| compound | symmetry | system | functional | remark | enthalpy of formation [eV/atom] |
|---|---|---|---|---|---|
| Hf2S | P63/mmc | - | DFT (PBEsol) | - | -1.12 |
| ordered W0.5Mo0.5O3 | Pmn2_1, No. 31 | - | DFT-LDA | doubtful: it includes the strain energy of another functional's geometry | -2.33 |
| Al2Ga3PAs4 | R3m, No. 160 | - | DFT (PBEsol) | - | -0.38 |
| Sb2S3 | Pnma | sheet, 1 layer | PBE+D3(BJ) | - | -0.24 |
| B12Ge2C | Cm, No. 8 | - | DFT (PBE) | doubtful: it includes the strain energy of another functional's geometry | 0.11 |
| Bi2Sb2S3Te3 | Cm, No. 8 | atomically thin sheet, 1 layer | DFT-LDA | doubtful: it includes the strain energy of another functional's geometry | -0.18 |
| Li2Zn2PAs | R3m | - | DFT-LDA | doubtful: it includes the strain energy of another functional's geometry | -0.47 |
| ordered Hf0.5Zr0.5Se2 | C2/m, No. 12 | atomically thin sheet, 1 layer | PBE+D3(BJ) | - | -1.23 |